[ωB97X-D3(BJ)] post-reaction complex of the ligand exchange BHCl₂ + AlH₃ → BH₂Cl + AlH₂Cl in the gas phase, total electron spin 0: Al-Cl internuclear distance for the bond formed in going from reactants to products = 2.09 Å, MBO(Al–Cl) for the bond formed during the reaction = 1.21